Computed values

We ran r2SCAN + T-matrix and Boltzmann transport on gallium-site gold (AuGa) in monoclinic Ga<sub>2</sub>O<sub>3</sub> (octahedral Ga site, charge +2, no free-carrier scattering, averaged over directions) (remark: this method missed its lab check on dopants that give free carriers; the defect's scattering is probably a little low) and found that its threshold defect concentration (10% decrease in lattice thermal conductivity κ<sub>lat</sub>, 300 K) is 5.3e+19 cm⁻³ and its threshold defect concentration (50% decrease in lattice thermal conductivity κ<sub>lat</sub>, 300 K) is 7.7e+20 cm⁻³.
We ran PBEsol (partly with r2SCAN force constants) + T-matrix and Boltzmann transport on a substitutional nitrogen impurity (NSi) in Si-I (charge -1, N relaxed off the site, no free-carrier scattering) (remark: the same calculation in r2SCAN missed its lab check on dopants that give free carriers; from a small supercell, whose images affect the defect strongly; sensitive to a small gap between the defect's levels) and found that its threshold defect concentration (10% decrease in lattice thermal conductivity κ<sub>lat</sub>, 300 K) is 2.8e+18 cm⁻³ and its threshold defect concentration (50% decrease in lattice thermal conductivity κ<sub>lat</sub>, 300 K) is 5.4e+19 cm⁻³.
When carbon-site phosphorus (PC) in 3C-SiC [F-43m, cubic] (charge +1, no free-carrier scattering) is calculated with HSE06 (partly with r2SCAN force constants) + T-matrix and Boltzmann transport (remark: the same calculation in r2SCAN missed its lab check on dopants that give free carriers; the defect's scattering is probably a little low; may not be converged in the phonon mesh), the threshold defect concentration (10% decrease in lattice thermal conductivity κ<sub>lat</sub>, 300 K) is 9.3e+18 cm⁻³ and the threshold defect concentration (50% decrease in lattice thermal conductivity κ<sub>lat</sub>, 300 K) is 2.5e+20 cm⁻³.
When a substitutional indium impurity (InC) in C [Fd-3m, cubic] (charge +1, 2 unpaired electrons, no free-carrier scattering) is calculated with PBEsol (partly with r2SCAN force constants) + T-matrix and Boltzmann transport (remark: the same calculation in r2SCAN missed its lab check on dopants that give free carriers; leaves out scattering by the defect's spin or reorientation; rough, as its spin state depends on the k-points), the threshold defect concentration (10% decrease in lattice thermal conductivity κ<sub>lat</sub>, 300 K) is 7.2e+17 cm⁻³ and the threshold defect concentration (50% decrease in lattice thermal conductivity κ<sub>lat</sub>, 300 K) is 1.1e+19 cm⁻³.